DFT results

Within DFT (r2SCAN), Bi<sub>12</sub>SbO<sub>20</sub> in I23 is found to have a Fermi-level DOS including spin-orbit effects of 0.23 per eV per atom. Ca6TeS4 in Cmcm was studied in r2SCAN+rVV10, where its Fermi-level DOS including spin-orbit effects equals 0.30 per eV per atom.